DFT results

Q: What does rigid-ion Morse (force field) give for rhombohedral ordered Mg0.5Zn0.5GeO3 (R3, rhombohedral) (+2% biaxial strain in the (0001) plane)?
A: The elastic strain energy is 11.32 meV/atom and the average in-plane stress (tensile positive) is 8.989 GPa.

Q: What does MACE-MPA-0+D3(BJ) (machine-learned potential) give for cubic perovskite AlLaO3 (+3% uniaxial strain along [110])?
A: The elastic strain energy is 9.717 meV/atom and the tension-positive uniaxial stress is 9.397 GPa.